RPBE + harmonic transition-state theory on rescaled rev-vdW-DF2 geometries and vibrations run on outward migration of nitrogen at the Al/Ru-terminated (110) surface of RuAl, 1.3 at./nm² of N, subsurface-to-surface migration between the most stable sites, starting depth up to 2.15 Å (remark: not checked against measurements) finished: log₁₀ rate constant (s⁻¹) at 200 °C = 11.5, log₁₀ rate constant (s⁻¹) at 300 °C = 11.8, log₁₀ rate constant (s⁻¹) at 400 °C = 12.0
RPBE//r2SCAN+rVV10 run on α-cristobalite SiO2(101) with 4.9 single silanols per nm², reaction O-VOCl2* + H → O-VOCl* + HCl (ligand's removal by a hydrogen atom; following O-H* + VOCl3 → O-VOCl2* + HCl; the grafted V is bonded to one O of the surface), 1.63 nm² cell (remark: not checked against measurements) finished: E_a from the adsorbed state = 0.06 eV, apparent activation energy (TS relative to the separated reactants) = 0.10 eV, reverse barrier height with respect to the products in their adsorbed state = 1.39 eV, overall reaction barrier, maximum energy rise from any state to a subsequent state, including product desorption = 0.10 eV
rev-vdW-DF2//r2SCAN+rVV10 run on HCl/hexagonal La2O3(0001) at 5.8 HCl nm⁻², from the clean surface, cell area 1.20 nm² (remark: a rebuilt layer, which a real surface needn't reach) finished: ΔE_vac vs. the unmodified surface (referenced to the potential deep in the slab) = 1.09 eV
B3LYP-D4/C-PCM run on aqueous cleavage of the Si-Sb bond of SiF3-SbH2 (a cluster model of antimony-doped silicon) by F⁻, 3 extra explicit H2O, [etchant] = 1 M, associative pathway (remark: this method missed its lab check; rough, as its top isn't a saddle) finished: Gibbs free energy rise ΔG (25 °C, between the two barrier-defining points of ωB97M-V) = 36.0 kJ mol⁻¹
B3LYP-D4/C-PCM run on the first intermediate in the aqueous cleavage of the Si-C bond of SiF3-CH2NH2 (a cluster model of a low-k film, as made or after a plasma) by HF2⁻, 3 further explicit waters, etchant at 1 mol/L, associative path; at this point: adduct finished: Si–C_LG distance (LG: leaving group) = 1.890 Å
DD-PBE0 on HSE06 geometries run on h-BN, N-site C adjacent to B on the N site, at the measured lattice, charge 0, spin 1/2, about C1 symmetry, nucleus: B with 2 N at 1.43 to 1.45 Å and 1 C at 1.54 Å, 2.56 Å from the atom with the most spin finished: ¹¹B Fermi contact term A_iso = 11.7 MHz, dipolar hyperfine coupling T of ¹¹B (A∥ = a_iso + 2T) = 2.02 MHz, boron-11 quadrupole coupling constant (QCC) = 3.98 MHz, local spin population from Voronoi analysis = 0.024 electrons
r2SCAN + a Boltzmann size-effect model run on BePd3 [Cmcm], monocrystalline with (011) top facet, current flow in the plane of that facet and normal to [100], zero surface specularity (remark: not checked against measurements; its bulk resistivity comes from a calculation that missed its lab check) finished: ρ(295 K) of a square wire, w = h = 5 nm = 35.3 micro-ohm cm, ρ(295 K) of a square wire, w = h = 10 nm = 20.5 micro-ohm cm, ρ(295 K) of a square wire, w = h = 20 nm = 13.1 micro-ohm cm
r²SCAN run on WSi2 [I4/mmm], vacancy-assisted Y migration, replacing tungsten, with a tungsten-site vacancy as its partner finished: Bader atomic charge of yttrium in the transition-state configuration = 1.28 e, transition-state yttrium magnetic moment = 0 μ_B, V_rel (saddle point) = 21.2 Å^3, minimum Y-Si distance at the transition state = 2.61 Å, minimum Y-W distance at the transition state = 3.20 Å
r2SCAN-D4//ωB97X-D3(BJ) run on abstraction reaction Cu(iPr-amd) + NH2 -> Cu(CH3CH(CH2)NC(CH3)NCH(CH3)CH3) + NH3 (gas phase), iPr-amd: N,N'-diisopropylacetamidinate (remark: the same calculation in ωB97M-V missed its lab check on transition metals' reaction enthalpies) finished: heat of reaction ΔH at 298 K = -86.5 kJ mol⁻¹
PBEsol ΔSCF on r2SCAN+rVV10 geometries run on clean amorphous Al2O3 surface, surface O atom (bonded to Al, and to C of the adsorbate; 0.6 Å above the adsorbate-free surface's top heavy atom) beside reacted CF2 (split into CF (on Al and O) and F (on Al)), θ = 0.90 nm⁻² (remark: its lab check passed, but had no case like this; one small patch, and a learned potential made the glass; other products may be lower; less sure, as electrons probably drifted into a level that the hole pulls down) finished: E_B(O 1s) (adsorbate-free surface E_vac = 0, calibrated to one experimental line) = 539.62 eV, ΔE_B(O 1s) relative to the substrate line = 2.73 eV
PBE0-D3(BJ) on r2SCAN+rVV10 geometries run on non-crystalline TeO2, reaction Te-O + NH3 → Te-NH2 + H-O of one molecule with one Te-O bond, single typical site: bond length 1.99 Å, Te under attack with 4 O neighbors, departing O with 2 Te neighbors and a bond angle of 126° (remark: the same calculation in r2SCAN+rVV10 missed its lab check on reaction energies; a learned potential made the glass; other bonds change too) finished: Δ_rE relative to the infinitely separated molecule and glass, negative if exoergic = 0.71 eV
PBEsol on r2SCAN geometries run on adsorbate-free buckled-dimer Ge(100)-p(2×2) surface, one impact of a neutral 15 eV Ar atom, along the normal, straight-in line passing 1.00 Å from Ge (z = −1.6 Å) and 1.57 Å from Ge (z = −3.0 Å), z from the top, slab at 0 K, when the projectile feels its largest force (remark: not checked against measurements; one trajectory, not a mean) finished: E_pot − E_pot(slab at rest, projectile at ∞) = 6.70 eV
HSE06//r2SCAN+rVV10 run on initially bare Si(111), with adatoms and rest atoms (2×2), after adsorbing 3.9 F per nm², reaction HF(g) → F(surface) + 1/2 H2(g), 1.53 nm² cell (remark: r2SCAN+rVV10 missed its lab check on metals) finished: mean reaction energy between zero coverage and this coverage = -1.91 eV
GGA-PBEsol run on OH-terminated amorphous InGaZnO4 (6.9 OH nm⁻²), band of the Ga-O stretch of OH bonded to Ga (one mode per cell) at the reacting site before the step O-SiH2(NHtBu)* + H2O → O-SiH2(OH)* + tBuNH2 (earlier: SiH2(NHtBu)2 binds at O-H and loses NHtBu as tBuNH2), simulation cell of 1.2 nm² (remark: not checked against measurements; one small patch, and a learned potential made the glass) finished: surface-normal component of the infrared intensity per cell = 8.3 km/mol
LAK on r2SCAN geometries run on AlP (F-43m) with Zn on 6.25% of the Al sites (1.5×10²¹ cm⁻³), periodic array of neutral dopants, at the undoped r2SCAN lattice, no spin-orbit coupling (remark: not checked against measurements) finished: E_VBM − E_F (pristine host, rigid bands, equal hole concentration) = 0.206 eV, Fermi-level DOS of the undoped crystal in the rigid-band approximation (RBA) at the same hole density p = 1.1e+22 per eV per cm³
r²SCAN run on non-crystalline In-Zn oxide of metal composition In:Zn = 1:5, In atom (bonded to 4 O and 1 H; to 5 O without the defect; 2.03 Å from the defect) at an O vacancy holding one H (charge +1; as H on metal; the missing O was bonded to 2 In and 2 Zn; nearest metals Zn at 2.0 Å, Zn at 2.0 Å, In at 2.2 Å, In at 2.9 Å and Zn at 3.2 Å) (remark: not checked against measurements; a learned potential made the glass; without the cell's charged background, about 0.2 eV higher per unit of positive charge; with the core hole its sign may differ) finished: ΔE_B(In 1s, initial state) with respect to the pristine-film In average = 0.63 eV, In 1s binding energy shift in the initial-state approximation, relative to the same atom without the defect = 0.24 eV
r2SCAN+rVV10 + transition-state theory with a kT/h prefactor run on a regular Al-O bond near the interface of Al2O3 on GaN(0001), 1.1 Å into the amorphous Al2O3 from interface 2, the N face, (000-1), of GaN against Al2O3, total charge 0, reaction: Al-O + H2 → Al-H + H-O (remark: one path at one site in one model; not checked against measurements) finished: base-10 logarithm of the zero-point-corrected forward rate in s⁻¹ at 125 °C = -10.2, base-10 logarithm of the zero-point-corrected forward rate in s⁻¹ at 400 °C = -0.5, log10(k_rev/s⁻¹) with zero-point energy correction at 125 °C = 9.3, log10(k_rev/s⁻¹) with zero-point energy correction at 400 °C = 11.0
r²SCAN run on HfN [Fm-3m], dissolved Sb, rich limits set by the pure elements or spontaneous vacancies, ignoring other compounds (remark: not checked against measurements) finished: equilibrium activation energy for diffusion by the interstitial mechanism, relative to its most stable site (Hf-rich limit) = 9.21 eV, equilibrium activation energy for diffusion by the interstitial mechanism, relative to its most stable site (N-rich limit) = 9.90 eV
r2SCAN ΔSCF on r2SCAN+rVV10 geometries run on hydroxylated β-Ga2O3(010) (5.8 terminal OH/nm², 5.8 bridging OH/nm²), O atom (in HO2; bonded to H and O) of the adsorbed product of the step OH* + H2O2 → OOH* + H2O, θ = 0.73 nm⁻² (remark: not checked against measurements; the product may have lower forms) finished: O 1s initial-state CLS relative to the O bonded to H and O in the free H2O2 molecule = 0.06 eV
rev-vdW-DF2 run on adsorbed SiH2Cl2 on CoSi(100) (mixed Co/Si termination, 13.7 Si/nm² preadsorbed), A = 1.17 nm² (remark: this method missed its lab check on clean surfaces; an adsorbed state may be short-lived; it may split as it lands; it binds differently on the clean surface) finished: shift in adsorption energy vs. the clean surface (positive if weaker) = 1.25 eV
r²SCAN run on amorphous In-Ga oxide (In:Ga = 1:5), O atom (bonded to 3 Ga; 3.73 Å from the defect) at an O vacancy holding two H (charge 0; as two H on metals; the missing O was bonded to 3 Ga; nearest metals Ga at 2.0 Å, Ga at 2.1 Å, Ga at 2.5 Å, Ga at 3.4 Å and In at 3.5 Å) (remark: such values missed their lab check; a learned potential made the glass) finished: ¹⁷O quadrupole coupling constant (C_Q) = 5.85 MHz, EFG tensor asymmetry = 0.27
rev-vdW-DF2//r2SCAN+rVV10 run on MoO2Cl2 adsorbed on GaN(0001), with H on three in four of the top Ga atoms, coverage 0.95 per nm², intact (remark: not checked against measurements; the slab has an unscreened polarization field; at best metastable, as a reacted form is lower in r2SCAN+rVV10; a bond of the surface opens) finished: adsorption energy, negative when adsorption is favourable = -1.47 eV
optB88-vdW//rev-vdW-DF2 run on the reaction AlH(Me-amd)* → Al(Me-amd)* + H* on Ni(111), Me-amd: N,N'-dimethylacetamidinate (remark: the same calculation in rev-vdW-DF2 missed its lab check; no saddle, as the path falls straight to the products) finished: barrier along the proposed path, relative to the adsorbed reactant = 0.22 eV
r2SCAN molecular dynamics run on TiN(100), initially bare, with N swapped for 2 O at 11.2 nm⁻², recoil ejection of TiO from the surface, recoil of 11.08 eV along the outward normal given to the entire TiO group with the ligands it shares with neighbours, 4 Ti–O and 2 O–Ti surface bonds, Ti 0.44 Å beneath the top atom, cell area 0.71 nm², 0 K, one trajectory finished: Δr_max of the slab atoms as the ejected TiO comes clear = 1.40 Å
B3LYP-D4/C-PCM run on the aqueous cleavage of the Si-Ge bond of SiF3-Ge(GeH3)3 (a cluster model of SiGe) by HF, 3 further explicit waters, etchant at 1 mol/L, associative path (remark: this method missed its lab check; B3LYP-D4 and ωB97M-V disagree, so the saddle may be misplaced; a lower path may exist; ωB97M-V's barriers for Ge and SiGe are far above those from measured etch rates) finished: Gibbs free energy rise ΔG (25 °C, between the two barrier-defining points of ωB97M-V) = 105.4 kJ mol⁻¹
r2SCAN+rVV10 run on single Zn adatom on fully H-passivated 4H-SiC(0001), one H on every outermost Si atom, adsorption only, no surface reaction (remark: this method missed its lab check) finished: single-atom adsorption strength relative to the gas-phase atom (higher = more strongly bound) = 0.09 eV
DD-PBE0 on HSE06 geometries run on HfZrO4 [Pc], Sr on Hf's site next to a vacancy of O, polar orthorhombic phase, Hf and Zr in alternate (001) planes, charge -1, spin 1/2, on the O site with 2 Hf and 1 Zr at a mean 2.11 Å, about C1 symmetry, nucleus: Zr with 7 O at 2.04 to 2.27 Å, 3.53 Å from the atom with the most spin finished: ⁹¹Zr nuclear quadrupole coupling constant (NQCC) = 21.7 MHz, local spin population from Voronoi analysis = 0.008 electrons
GGA-PBEsol run on ScAl3 [Pm-3m], Ge randomly substituted for Al, 5.8 defects per 100 lattice sites, i.e. 8% of the Al sublattice finished: ρ_calc = 3.35 g/cm^3, volumetric strain with respect to the ideal crystal with an equal number of sites (error bar of at least 0.5 percentage points) = -0.3 %
r2SCAN+rVV10 run on zinc blende AlN with Li on 12.5% of the cation sites and Ta on 12.5% of the cation sites, stress-free, one quasi-random Al36Li6Ta6N48 cell finished: CN_eff(Al) = 3.9, mean interatomic distance from Al to its bonded neighbors = 1.890 Å, CN_eff(Ta) = 3.9, mean interatomic distance from Ta to its bonded neighbors = 1.935 Å, CN_eff(Li) = 3.7, mean interatomic distance from Li to its bonded neighbors = 2.040 Å
optB88-vdW//rev-vdW-DF2 run on AlF2I adsorbed on Al-terminated D023-ZrAl3(110) (remark: the same calculation in rev-vdW-DF2 missed its lab check on binding energies) finished: G_ads (harmonic), 10 Pa, 200 °C = -1.07 eV, G_ads (harmonic), 10 Pa, 300 °C = -0.79 eV, G_ads (harmonic), 10 Pa, 400 °C = -0.52 eV
r²SCAN run on non-crystalline In–Ga–Zn oxide with [In]:[Ga]:[Zn] = 3:1:1, Ga atom (bonded to 4 O; to 6 O without the defect; 2.65 Å from the defect) at interstitial H (charge -1; as a hydroxyl; nearest metals Ga at 2.5 Å, In at 2.6 Å, In at 2.6 Å, Ga at 2.6 Å and In at 3.1 Å) (remark: such values missed their lab check; a learned potential made the glass; metals trap two of the electrons, and in HSE06 such forms are almost never as stable as charge +1) finished: C_Q (e²qQ/h) of ⁷¹Ga = -8.3 MHz, EFG tensor asymmetry = 0.29
r2SCAN+rVV10 run on pristine β-Si3N4(0001), band of the symmetric C-H stretch of CH3 bonded to N (one mode per cell) at the reacting site after the step SiMe3(NMe2) → SiMe3* + NMe2*, simulation cell of 1.5 nm² (remark: the product may have lower forms) finished: mean bond length ⟨r⟩ of the stretching bonds = 1.098 Å, longitudinal Cartesian force constant between the bonded atoms = 28.4 eV/Å²